DFT results

Calculations on CH₂NCH* → CH₂NC* + H* on Ni/Si-terminated NiSi(111) with optB88-vdW//rev-vdW-DF2 (remark: the same calculation in rev-vdW-DF2 missed its lab check) yield an intrinsic activation energy of the surface step, from the adsorbed reactant of 1.16 eV. Calculations on the reaction Al(CH3)2Cl2* → Al(CH3)2Cl* + Cl* on Al/Sc-terminated Al3Sc(111) with r2SCAN+rVV10//rev-vdW-DF2 (remark: the same calculation in rev-vdW-DF2 missed its lab check) yield an intrinsic activation energy of the surface step, from the adsorbed reactant of 0.12 eV. Calculations on the reaction Ni(Me-amd)* → Ni* + Me-amd* on Al/Ni-terminated NiAl(110) precovered with 12.8 Al per nm² (0.94 nm² cell, Me-amd: N,N'-dimethylacetamidinate) with r2SCAN+rVV10//rev-vdW-DF2 (remark: the same calculation in rev-vdW-DF2 missed its lab check on clean surfaces' barriers; the surface itself rearranges) yield an intrinsic activation energy of the surface step, from the adsorbed reactant of 0.31 eV, an E_a of the reverse step, with the products adsorbed apart as the reference of 0.79 eV and a change in transition-state energy from the clean surface, with both energies relative to the gas of -2.12 eV. Calculations on cleavage of hydrogen from surface-bound AlHCl₂, with AlCl₂ and H both staying adsorbed, on θ-CuAl₂(001) terminated by aluminum with rev-vdW-DF2 (remark: this method missed its lab check) yield an intrinsic activation energy of the surface step, from the adsorbed reactant of 0.44 eV and a TS energy vs. gas-phase reactant of -1.28 eV. With rev-vdW-DF2, we obtain for CH₃CCH₂* → CH₃CCH* + H* on Co/Si-terminated CoSi(100) (remark: this method missed its lab check) an intrinsic activation energy of the surface step, from the adsorbed reactant of 1.10 eV. With optB88-vdW//rev-vdW-DF2, we obtain for CH₃CCH* dissociation to CH₃CC* + H* at the (111) surface of iridium (remark: the same calculation in rev-vdW-DF2 missed its lab check) an intrinsic activation energy of the surface step, from the adsorbed reactant of 1.32 eV and a TS energy vs. gas-phase reactant of -1.58 eV. Calculations on dissociation of adsorbed Nb(CH₃)₃Cl into Nb(CH₃)₃* and Cl* on Si-terminated NbSi₂(101̄2) with optB88-vdW//rev-vdW-DF2 (remark: the same calculation in rev-vdW-DF2 missed its lab check; the barrier may be far too high, as the path may not begin at the reactant's lowest pose) yield an intrinsic activation energy of the surface step, from the adsorbed reactant of 0.28 eV. With rev-vdW-DF2, we obtain for the reaction Al(CH3)F2* → Al(CH3)F* + F* on Al/Ir-terminated IrAl(110) (remark: this method missed its lab check) an intrinsic activation energy of the surface step, from the adsorbed reactant of 0.71 eV and a TS energy vs. gas-phase reactant of -1.32 eV. With optB88-vdW//rev-vdW-DF2, we obtain for the reaction TaCp(CO)3* → TaCp(CO)2* + CO* on Si-terminated TaSi2(10-12) (remark: the same calculation in rev-vdW-DF2 missed its lab check; the surface itself rearranges; the barrier may be far too high, as the path may not begin at the reactant's lowest pose; an earlier saddle may be higher) an intrinsic activation energy of the surface step, from the adsorbed reactant of 0.82 eV. With rev-vdW-DF2, we obtain for the dissociation step *Al(CH₃)₂ → *Al(CH₃) + *CH₃ on the (111) facet of Mo (remark: this method missed its lab check) an intrinsic activation energy of the surface step, from the adsorbed reactant of 0.37 eV. With r2SCAN+rVV10//rev-vdW-DF2, we obtain for the reaction SiHN(C(CH3)(NCH3))(CH3)* → Me-amd* + SiH* on Ni(111) (Me-amd: N,N'-dimethylacetamidinate) (remark: the same calculation in rev-vdW-DF2 missed its lab check) an intrinsic activation energy of the surface step, from the adsorbed reactant of 0.26 eV. Calculations on the reaction CH3C(CH)CH3* → CH3C(C)CH3* + H* on Al-terminated γ-TiAl(110) with RPBE//rev-vdW-DF2 yield an intrinsic activation energy of the surface step, from the adsorbed reactant of 0.42 eV. Calculations on the reaction CH2* → CH* + H* on Al-terminated Al3Ti(110) with rev-vdW-DF2 (remark: this method missed its lab check) yield an intrinsic activation energy of the surface step, from the adsorbed reactant of 0.62 eV. Calculations on SiF₃CH₃* → SiF₂CH₃* + F* on the Si-terminated tetragonal MoSi₂(112) surface with rev-vdW-DF2 (remark: this method missed its lab check) yield an intrinsic activation energy of the surface step, from the adsorbed reactant of 1.00 eV and a TS energy vs. gas-phase reactant of 0.69 eV. With r2SCAN+rVV10//rev-vdW-DF2, we obtain for dissociation of adsorbed HCN into CH* and N* on Si-terminated Mo₃Si(110) (remark: the same calculation in rev-vdW-DF2 missed its lab check) an intrinsic activation energy of the surface step, from the adsorbed reactant of 0.96 eV and a TS energy vs. gas-phase reactant of -0.63 eV. With optB88-vdW//rev-vdW-DF2, we obtain for the elementary step MoO(HCl)(NH₂)Cl₂* → MoO(NH₂)Cl₂* + HCl* on the Mo/N termination of β-Mo₂N(001) (remark: the same calculation in rev-vdW-DF2 missed its lab check; the saddle is mainly another motion than the bond's breaking) an intrinsic activation energy of the surface step, from the adsorbed reactant of 0.69 eV. Calculations on CF₃CHO* dissociation to CF₃CO* + H* at the (211) surface of rhodium with rev-vdW-DF2 (remark: this method missed its lab check) yield an intrinsic activation energy of the surface step, from the adsorbed reactant of 0.29 eV and a TS energy vs. gas-phase reactant of -1.27 eV. Calculations on the reaction AlH2(iPr-amd)* → AlH2* + iPr-amd* on Al/Co-terminated CoAl(110) (iPr-amd: N,N'-diisopropylacetamidinate) with RPBE//rev-vdW-DF2 (remark: only an estimate, as no saddle converged; further bonds break past the saddle) yield an intrinsic activation energy of the surface step, from the adsorbed reactant of 3.69 eV and a TS energy vs. gas-phase reactant of 1.15 eV. Calculations on Ru(CH₃CH)* → Ru* + CH₃CH* on the Ru(0001) surface with r2SCAN+rVV10//rev-vdW-DF2 (remark: the same calculation in rev-vdW-DF2 missed its lab check) yield an intrinsic activation energy of the surface step, from the adsorbed reactant of 0.38 eV. With rev-vdW-DF2, we obtain for CH₃CH₂OH* dissociation to CH₃CHOH* + H* at the (0001) surface of cobalt (remark: this method missed its lab check) an intrinsic activation energy of the surface step, from the adsorbed reactant of 0.83 eV and a TS energy vs. gas-phase reactant of 0.19 eV. Calculations on Al(N(CH₃)₂)Cl₂* decomposition to Al(N(CH₃)₂)Cl* + Cl* over the Al/Rh-terminated (110) surface of RhAl with r2SCAN+rVV10//rev-vdW-DF2 (remark: the same calculation in rev-vdW-DF2 missed its lab check) yield an intrinsic activation energy of the surface step, from the adsorbed reactant of 0.15 eV and a TS energy vs. gas-phase reactant of -2.45 eV. With optB88-vdW//rev-vdW-DF2, we obtain for the reaction Ru(acac)3* → Ru(acac)2* + acac* on Al-terminated RuAl(100) precovered with 1.2 acac per nm² (1.61 nm² cell, acac: acetylacetonate) (remark: the same calculation in rev-vdW-DF2 missed its lab check on clean surfaces' barriers; the path may rise further; only an estimate, as no saddle converged) an intrinsic activation energy of the surface step, from the adsorbed reactant of 0.00 eV. With RPBE//rev-vdW-DF2, we obtain for the breakup of surface-bound CH₂N into surface-bound HCN and H fragments on (021)-oriented, Si-terminated C49 TiSi₂ (crystal axes chosen so that a < c < b) an intrinsic activation energy of the surface step, from the adsorbed reactant of 0.91 eV. With rev-vdW-DF2, we obtain for the reaction TiNCl2* → TiCl2* + N* on N/Ti-terminated TiN(100) (remark: this method missed its lab check) an intrinsic activation energy of the surface step, from the adsorbed reactant of 2.82 eV. With optB88-vdW//rev-vdW-DF2, we obtain for the loss of SiH₃ from adsorbed cyclo[C(CH₂CH₃)(SiH₃)CHCHCHCH] to give EtCp(ads) and SiH₃(ads) on CsCl-type RuSi(110) with a terminating layer of Ru and Si (remark: the same calculation in rev-vdW-DF2 missed its lab check; it probably has a faster way to split) an intrinsic activation energy of the surface step, from the adsorbed reactant of 1.09 eV and a TS energy vs. gas-phase reactant of -1.08 eV. With rev-vdW-DF2, we obtain for the reaction Ta(HBr)(NH2)Br2* → Ta(NH2)Br2* + HBr* on N-terminated ε-TaN(10-11) (remark: this method missed its lab check; only an estimate, as no saddle converged; the top lies below the separated reactants or products) an intrinsic activation energy of the surface step, from the adsorbed reactant of -0.06 eV. Calculations on the reaction CH2N(CH2)CHC* → CH2N(CH)CHC* + H* on Ni-terminated δ-Ni2Si(100) (axes b < a < c) with optB88-vdW//rev-vdW-DF2 (remark: the same calculation in rev-vdW-DF2 missed its lab check) yield an intrinsic activation energy of the surface step, from the adsorbed reactant of 0.86 eV. Calculations on dissociation of adsorbed CH₃CHCH₂ into CH₃CHCH* and H* on Si-terminated CoSi₂(111) with optB88-vdW//rev-vdW-DF2 (remark: the same calculation in rev-vdW-DF2 missed its lab check; the saddle has no imaginary mode on a rigid slab) yield an intrinsic activation energy of the surface step, from the adsorbed reactant of 0.65 eV and a TS energy vs. gas-phase reactant of 0.12 eV.